Computed values

Task: estimate the r2SCAN+rVV10 result for Sn6SbSe3S2 (space group C2/m).
Answer: Re ε_r at 633 nm wavelength 12 and imaginary part of the dielectric function at 633 nm 36